HSE predicts that Cr on the Ta site ($\mathrm{Cr_{Ta}}$) in WC-type TaN (1 in 18) (remark: doubtful: the cell isn't fully relaxed) has a substitution energy E$_{sub}$ of 3.27 eV.
HSE predicts that Sn on the Nb site ($\mathrm{Sn_{Nb}}$) in Sc$_3$NbO (R-3m, rhombohedral) (1 in 7) has a substitution energy E$_{sub}$ of -3.76 eV.
MACE-MPA-0 (machine-learned potential) predicts that Ge on the Ga site ($\mathrm{Ge_{Ga}}$) (site 2 of 4) in Ga$_4$Al$_2$P$_3$Sb$_3$ (P3m1, trigonal) (1 in 12) has a substitution energy E$_{sub}$ of 0.73 eV.
PET-MAD-S 1.6 (machine-learned potential) predicts that Sb substituting for Te (site 1 of 5) in Ga7Te10 (R32) (1 in 20) has a substitution energy E$_{sub}$ of 1.03 eV.